First-principles data

Q: What does DFT (r2SCAN) give for trigonal Cu3V5Nb2 (P-3m1, no. 164)?
A: The formation energy is 0.03 eV/atom.

Q: What does DFT (r2SCAN) give for orthorhombic Au2PtO5 (Imma, no. 74) (no spin)?
A: The formation energy is -0.22 eV/atom.

Task: estimate the DFT (r2SCAN) result for orthorhombic TiTa2O8 (F222, no. 22).
Answer: formation energy -2.71 eV/atom

Task: estimate the r2SCAN+rVV10 result for monoclinic GeSi2P4 (C2/m, no. 12).
Answer: formation energy -0.10 eV/atom

Task: estimate the DFT (r2SCAN) result for monoclinic BeY2Si2 (C2/m, no. 12).
Answer: formation energy -0.65 eV/atom

Q: What does r2SCAN+U give for hexagonal In2FeCuO5 (P-6m2, no. 187)?
A: The formation energy is -1.64 eV/atom.

Task: estimate the hybrid DFT (HSE06) result for tetragonal Ge2SiO6 (I-42d, no. 122).
Answer: formation energy -2.09 eV/atom

Q: What does DFT (r2SCAN) give for Y4Co19Ir (Imm2)?
A: The formation energy is -0.10 eV/atom.

Task: estimate the DFT (r2SCAN) result for TiTa2AgZnSn2Ge (P4bm).
Answer: formation energy -0.14 eV/atom

Q: What does DFT (r2SCAN) give for orthorhombic TiGe2N4 (Pnma, no. 62)?
A: The formation energy is -0.63 eV/atom.

Task: estimate the r2SCAN+rVV10 result for Cu4HgSi2Te7 (C2).
Answer: formation energy -0.11 eV/atom

Q: What does r2SCAN+rVV10 give for Y2Co2Se5 (P-1)?
A: The formation energy is -1.26 eV/atom.